HSE06 hybrid DFT run on NaCuSn₂F₁₀·2H₂O (P1, no. 1) finished: calculated smallest direct gap = 1.97 eV, calculated band gap in the presence of spin-orbit coupling = 1.82 eV
r2SCAN meta-GGA run on Sr2La2Fe8Ge3Si5 (P4mm) finished: bulk elastic modulus = 84 GPa
r2SCAN meta-GGA run on zirconium silicide (Zr₆Si) (P4/nbm, no. 125) finished: average volume per atom = 21.8 A^3/atom
r2SCAN meta-GGA run on La-Ag-Al compound La₃Ag₃Al₂ (Pmm2, no. 25) finished: theoretical density = 6.52 g/cm3, signed distance to the hull of all other phases (positive above) = 10 meV atom⁻¹, E_coh = 3.83 eV/atom, DOS at E_F = 0.62 per eV per atom
r2SCAN meta-GGA run on CsK2NaGe2Si2 (Pnma) finished: signed distance to the hull of all other phases (positive above) = 11 meV atom⁻¹
r2SCAN meta-GGA run on iron beryllium silicide (Fe₃BeSi₂) (P3̄m1, no. 164) finished: bulk elastic modulus = 230 GPa
HSE06 hybrid DFT run on Cs-Rb-Zn-Sn compound CsRbZnSn (Ama2, no. 40) finished: calculated smallest direct gap = 1.07 eV, calculated band gap in the presence of spin-orbit coupling = 1.02 eV
r2SCAN meta-GGA run on gallium germanide (Ga₇Ge₂) (P1̄, no. 2) finished: average volume per atom = 20.1 A^3/atom
r2SCAN meta-GGA run on niobium beryllium boride (NbBeB) (P6̄m2, no. 187), (112̄2) surface finished: surface energy = 3.59 J/m^2
r2SCAN meta-GGA run on YPdPt6Al4 (I-4m2) finished: theoretical density = 13.31 g/cm3, signed distance to the hull of all other phases (positive above) = 56 meV atom⁻¹, E_coh = 5.79 eV/atom, DOS at E_F = 0.29 per eV per atom
r²SCAN+U run on Fe3In2GaO9 (P63/mcm) finished: theoretical density = 5.96 g/cm3, signed distance to the hull of all other phases (positive above) = 45 meV atom⁻¹
r2SCAN meta-GGA run on niobium ruthenium boride (Nb₅Ru₄B) (P2₁/m, no. 11) finished: ΔE_f = -0.39 eV/atom
r2SCAN meta-GGA run on manganese copper gallium nitride (Mn₆CuGaN₂) (Amm2, no. 38) finished: energy of antiparallel relative to parallel spins with identical cell and atomic positions = -99.6 meV per magnetic atom, shift in FM stabilisation energy relative to antiparallel order for each 1% of volume expansion = -4.19 meV per magnetic atom, moment magnitude with parallel spin alignment relative to that with antiparallel alignment = 0.97, volume change on going from antiparallel to parallel spin order = -3.46 %
r2SCAN meta-GGA run on hafnium zirconium nitride (Hf₄Zr₃N) (Cmc2₁, no. 36) finished: average volume per atom = 20.0 A^3/atom
r2SCAN meta-GGA run on silver titanium tungsten oxide (Ag₂TiWO₆) (Imma, no. 74), NSP calculation finished: average volume per atom = 13.3 A^3/atom
r2SCAN meta-GGA run on silver mercury indium telluride (AgHg₂InTe₄) (P4̄2m, no. 111), (001) surface finished: surface energy = 0.12 J/m^2